DFT results

| formula | symmetry | case | method | remark | formation enthalpy [eV per atom] | lab value |
|---|---|---|---|---|---|---|
| MnPd4Ni | P-1 | - | HSE06 | doubtful: it includes the strain energy of another functional's geometry | -0.37 | - |
| WRu5Si4 | P4/mmm | - | r2SCAN+rVV10 | doubtful: it includes the strain energy of another functional's geometry | -0.54 | - |
| ZnBaAsF | P4/nmm | - | r²SCAN | - | -2.13 | - |
| AlNiTcTi | F$\bar{4}$3m | - | PET-OMat-S (machine-learned potential) | - | -0.53 | - |
| Zr$_6$GeSb$_2$ | P$\bar{6}$2m | P$\bar{6}$2m configuration, 42% heteroatomic pairs | r²SCAN | - | -0.72 | - |
| C$_{12}$Cl$_8$N$_4$O$_2$ | C2/m | - | SevenNet-l3i5+D3(BJ) (machine-learned potential) | - | -0.04 | - |
| manganese ditelluride | C2/m | - | BEEF-vdW | doubtful: it includes the strain energy of another functional's geometry | -0.21 | MnTe2 (Pa-3): formation enthalpy -30 kcal/mol (298 K) |
| In3Al2B2N7 | I4mm | - | AM05 | doubtful: it includes the strain energy of another functional's geometry | -0.05 | - |